| crystal | case | method | remark | abs(E_vac(top face) − E_vac(bottom face)) [eV] | ionization energy shift with respect to the bare film (referenced to the bulk band edge, average of both faces) [eV] |
|---|---|---|---|---|---|
| isolated slab with 6 metal-atom layers built from bulk P21/c ZrO2 in the (001) orientation | with 2 adsorbed HF per face in a 27 Å² surface unit cell | r2SCAN+rVV10 | not checked against measurements; sensitive to the arrangement of H | 0.00 | -0.27 |
| freestanding (010)-oriented HfO2 thin film 6 cation layers thick, cut from the ferroelectric orthorhombic Pca2_1 phase | top and bottom surfaces each with 4 adsorbed H2O per 26 Å² cell, polar direction c | HSE06 on r2SCAN+rVV10 geometries | not checked against measurements; some molecules are loosely bound and turn easily; sensitive to the arrangement of H | 0.00 | 0.08 |
| isolated slab with 8 metal-atom layers built from bulk P21/c Hf0.5Zr0.5O2 in the (011) orientation | alternating Hf and Zr planes, 1 O replaced by NH per 38 Å² cell on each surface | r2SCAN+rVV10 | not checked against measurements; sensitive to the arrangement of H | 0.04 | 0.05 |